First-principles data

Cs₂F (P6₃/mmc) was studied in r²SCAN+rVV10, where its average volume per atom equals 46 Å3/atom.
Within DFT-r2SCAN, NiAs-type VP (P63/mmc) is found to have a highest magnetic moment on any atom of 1.14 μ_B, a magnetization of 0.00 T, an absolute spin polarisation at the Fermi level of 0.00 % and an energy change from FM to the most stable non-FM ordering of -61 meV per magnetic atom.